Task: estimate the r²SCAN+rVV10 result for one iridium atom on an unsupported 1T-phase HfSe₂ monolayer with one selenium vacancy on the upper side (adsorption site on approach from below) (remark: the spin state depends on the k-mesh).
Answer: Hirshfeld moment of Ir 0.03 μB and net spin moment 1 μB

Task: estimate the r²SCAN+rVV10 result for single iridium atom on free-standing graphene with a four-atom vacancy centred on one C with its three neighbours, its 6 edge atoms each bonded to one H (saddle-point geometry for through-sheet diffusion) (remark: the spin state depends on the k-mesh).
Answer: Hirshfeld moment of Ir 0.00 μB and net spin moment 0 μB